DFT results

At the PBEsol+DMFT level, selenium-site arsenic (As(Se)) (site 8 of 9) in trigonal VPt4SSe9 (space group #156) (1 out of 27) shows a largest local d moment surviving at long times in the paramagnet of 1.587 μ_B and an instantaneous d-shell moment (maximum over sites) of 2.228 μ_B.
At the LDA level, aluminum-site titanium (Ti(Al)) in tetragonal Mg2AgAlTe4 (space group #121) (1 out of 5) (remark: doubtful: it includes the strain energy of another functional's geometry) shows a substitution energy of 0.83 eV.
At the MACE-MPA-0 (machine-learned potential) level, a neutral Ta vacancy in Ta4AlSi (space group P4/mcc) (24-atom cell, from the pure elements) shows an energy of formation of 3.22 eV.
According to PBEsol, a (100)-oriented surface of orthorhombic Cu2GeSe3 (space group #36) (11.7 Å thick film) has an E_surf of 0.27 J m-2.
According to mBEEF, the (100) surface of BeZn4S5 (space group I-4m2) (7.4 Å film) has an EA of 3.10 eV.
At the SevenNet-0+D3(BJ) (machine-learned potential) level, phosphorus-site germanium (Ge(P)) (site 3 of 3) in orthorhombic In7P6As (space group #44) (1 out of 12) shows a substitution energy of 0.69 eV.
According to vdW-DF2, a (100)-oriented surface of tetragonal MgBeSn2As4 (space group #82) (14.4 Å thick film) has a theoretical band gap of 0.85 eV.
According to rev-vdW-DF2, monoclinic ordered PbSe0.25Te0.75 (space group #6) has a theoretical gap between the highest occupied and lowest unoccupied levels of 0.181 eV.